Pb4Se2STe in Cmmm was studied in WC (remark: doubtful: it includes the strain energy of another functional's geometry), where its excess enthalpy over a mechanical mixture of Cmmm Pb4Se3Te and Cmmm Pb4S3Te equals -8.325 meV per atom.